formula & symmetry & functional & Drude plasma frequency [eV] & v_F,rms [×10⁵ m/s] & resistivity–mean free path product (ρλ) [×10⁻¹⁶ Ω m²] & lowest free-carrier plasma energy [eV] & largest principal value of ω_p [eV] & resistivity–mean free path product along the best axis [×10⁻¹⁶ Ω m²] \\
\hline
LaPd2P (lanthanum palladium phosphide) & Cmcm, no. 63 & DFT-r2SCAN & 3.33 & 3.54 & 17.1 & 3.01 & 3.75 & 14.9 \\
Mn-Cu-Zn compound MnCu4Zn & C2/m, no. 12 & DFT-r2SCAN & 4.95 & 6.56 & 14.2 & 4.42 & 5.82 & 10.7 \\